Task: estimate the r²SCAN result for Sc2MoO6 (C2/c).
Answer: net magnetization 0.00 μB/atom

Q: What does r²SCAN give for TiGa₂Sn₂ (Fmmm, orthorhombic)?
A: The net magnetization is 0.00 μB/atom.

Q: What does r²SCAN+rVV10 give for ZrSn2O6 (R-3m)?
A: The net magnetization is 0.00 μB/atom.

Task: estimate the r²SCAN+rVV10 result for NbVS4 (Pbcm).
Answer: net magnetization 0.00 μB/atom

Q: What does r²SCAN give for Ca₂CuSe₃ (C2/m, monoclinic)?
A: The net magnetization is 0.00 μB/atom.

Task: estimate the r²SCAN+rVV10 result for ThCu5Sb3 (P63/mmc).
Answer: net magnetization 0.00 μB/atom

Task: estimate the GGA-PBEsol result for Co₄Pd₆Pt₄Zn (I4/mmm, tetragonal) (remark: the magnetic order is undecided).
Answer: net magnetization 0.62 μB/atom

Q: What does r²SCAN give for GaAlO3 (R32)?
A: The net magnetization is 0.00 μB/atom.

Task: estimate the HSE06 result for Mn2GeO4 (I-42d).
Answer: net magnetization 0.00 μB/atom

Q: What does r²SCAN give for MoSi₂ (Fddd, orthorhombic)?
A: The net magnetization is 0.00 μB/atom.

Q: What does r²SCAN give for Zr2CuSi (Pmmn) (remark: the magnetic order is undecided)?
A: The net magnetization is 0.00 μB/atom.

Task: estimate the r²SCAN+rVV10 result for Cu2Fe2WS5 (Cmcm).
Answer: net magnetization 0.00 μB/atom

Task: estimate the r²SCAN result for Li2O2 (Immm).
Answer: net magnetization 0.00 μB/atom

Task: estimate the r²SCAN result for Cr₂CoGa (P4₂/mmc, tetragonal).
Answer: net magnetization 0.32 μB/atom

Q: What does r²SCAN give for RbPO₃ (P2₁/c, monoclinic)?
A: The net magnetization is 0.00 μB/atom.

Q: What does r²SCAN+rVV10 give for CuPdTe₃ (R3̄m, rhombohedral)?
A: The net magnetization is 0.00 μB/atom.